PBE0-D3(BJ) gives the gas-phase reaction Sr(EtCp)2 → Sr(EtCp) + EtCp a shortest Sr-C separation between the reactant's central atom and its leaving ligand of 2.771 angstrom, a max. Sr-C bond length, leaving ligand in reactant of 2.790 angstrom, a summed Wiberg-Mayer bond order to the departing ligand of 0.33, a sum of Bader atomic charges over the leaving ligand in the reactant of -0.76 e and a D_e to unrelaxed fragments of 388 kJ mol⁻¹.
PBE0-D3(BJ) gives the gas-phase reaction Sr(allyl)2 → Sr(allyl) + allyl a shortest Sr-C separation between the reactant's central atom and its leaving ligand of 2.699 angstrom, a max. Sr-C bond length, leaving ligand in reactant of 2.724 angstrom, a summed Wiberg-Mayer bond order to the departing ligand of 0.38, a sum of Bader atomic charges over the leaving ligand in the reactant of -0.77 e and a D_e to unrelaxed fragments of 253 kJ mol⁻¹.